With PET-MAD-S 1.6 (machine-learned potential), we obtain for LaAgAs in P63/mmc a min. optical phonon freq. at Γ (imag. as negative) of 49.98 cm⁻¹.
Calculations on Mn2FeMoO6 in R3 with MACE-MPA-0 (machine-learned potential) (remark: doubtful: it relaxed to a cell whose proportions differ from the given one's by over 8%) yield a min. optical phonon freq. at Γ (imag. as negative) of 99.31 cm⁻¹.
With EAM (force field), we obtain for CuAg intermetallic in P$\bar{3}$m1 a min. optical phonon freq. at Γ (imag. as negative) of 54.52 cm⁻¹.
With vdW-DF3-opt2, we obtain for Y2SSeH2 in P-3m1 a min. optical phonon freq. at Γ (imag. as negative) of 127.8 cm⁻¹.
Calculations on antiferrodistortive SrTiO$_{3}$ with DFT (PBEsol) yield a min. optical phonon freq. at Γ (imag. as negative) of -66.66 cm⁻¹, a one-third of the trace of the high-frequency dielectric tensor of 6.325, a zero-frequency electronic refractive index (directional average) of 2.515 and a birefringence n$_{∥}$ − n$_{⊥}$ relative to the optic axis of 0.006. As measured, SrTiO3 (Pm-3m) has a refractive index of 2.2907 (at 1400 nm). As measured, SrTiO3 (perovskite, Pm-3m) has an electronic permittivity of 5.2. As measured, SrTiO3 (phase not stated) has a size of the birefringence of 0.0024 (single crystal, fully 18O-substituted, approximate low-temperature maximum, under 1.40 kV/cm along [110], rotating analyzer).
Calculations on ordered Cs$_{1.5}$Rb$_{0.5}$AuP in Pm with DFT (r2SCAN) yield a min. optical phonon freq. at Γ (imag. as negative) of 30.09 cm⁻¹.
With DFT (r2SCAN), we obtain for the cesium potassium copper fluoride Cs$_{2}$KCuF$_{6}$ in Fm$\bar{3}$m ((111) biaxial strain, ε = -2.4%) a min. optical phonon freq. at Γ (imag. as negative) of 66.45 cm⁻¹.
Calculations on Mg$_{2}$AgZn$_{3}$ intermetallic in R$\bar{3}$m with DFT (PBEsol) yield a min. optical phonon freq. at Γ (imag. as negative) of 64.48 cm⁻¹.
With PET-OMat-S (machine-learned potential), we obtain for Ta$_{6}$CN$_{5}$ in P$\bar{6}$m2 a min. optical phonon freq. at Γ (imag. as negative) of 63.12 cm⁻¹.
With DFT (r2SCAN), we obtain for HfSnGe2O8 in I-4 a min. optical phonon freq. at Γ (imag. as negative) of 129.6 cm⁻¹, an average κ$_{L}$ at 300 K of 7.076 W/(m K), an in-plane (⊥ c) lattice thermal conductivity at 300 K of 8.324 W/(m K), a c-axis lattice thermal conductivity at 300 K of 4.582 W/(m K) and an average lattice thermal conductivity of the isotopically pure crystal at 300 K of 7.154 W/(m K).
With DFT (r2SCAN), we obtain for ordered Sn$_{0.125}$Ge$_{0.75}$Si$_{0.125}$ in P3m1 a min. optical phonon freq. at Γ (imag. as negative) of 45.70 cm⁻¹.
With PET-MAD-S 1.6 (machine-learned potential), we obtain for SrGaSi in I41md a min. optical phonon freq. at Γ (imag. as negative) of 58.16 cm⁻¹.